Simulation summary

Crystal & Symmetry & Case & Functional & Result \\
\hline
magnesium mercury telluride (MgHg₃Te₄) & P4̄3m & - & r2SCAN+rVV10 & modulus of elasticity in shear 13 GPa; modulus of elasticity in tension 36 GPa \\
half-Heusler BiNiY (100) surface & F4̄3m & spin-unpolarized & DFT (r2SCAN) & surface energy γ 1.2 J m⁻² \\
Cu4Co3AlO8 & P63/mmc & - & Meep, on r2SCAN+U with the gap of HSE06 & wire-grid extinction ratio (ER) at λ = 248 nm 52.9 dB; TM transmittance of the wire-grid polarizer at 248 nm 40 % \\
Lu₂AsTe (101̄7) surface & R3̄m & - & r2SCAN+rVV10 & surface energy γ 1.0 J m⁻² \\